Simulation summary

Calculations on ordered SnS$_{0.25}$Te$_{1.75}$ [P3m1, #156] with SCAN yield an electronic density of states near the Fermi level (within about 0.4 eV) of 0.535 states/eV per atom.

With PW91, we obtain for Si5C3 [P-43m] a theoretical band gap E$_{g}$ of 0.00 eV.